r2SCAN ΔSCF on r2SCAN+rVV10 geometries run on pristine Cu(111), surface Cu atom (bonded to 9 Cu, and to Mo of the adsorbate; 0.2 Å below the adsorbate-free surface's top heavy atom) beside the adsorbed product of the step MoCl4* → MoCl3* + Cl* (earlier: MoCl5 dissociates at its bond to Cl), coverage 1.14 per nm² (remark: its lab check passed, but had no case like this; the product may have lower forms) finished: binding energy of the Cu 2p3/2 photoemission line (zero at the Fermi level, calibrated using one measured line) = 933.03 eV, binding energy offset of the copper 2p3/2 photoemission peak from the substrate's own peak = 0.22 eV, initial-state contribution to the Cu 2p3/2 core-level shift relative to the substrate peak = 0.43 eV, final-state contribution to the Cu 2p3/2 core-level shift relative to the substrate peak = -0.21 eV